DFT results

Formula, Space group, Functional, K0 [GPa]
Ni2SnSb, "P-6m2, hexagonal", PET-OMat-S (machine-learned potential), 113
Y2Zn4Al3Ga, "C222, orthorhombic", PBEsol, 89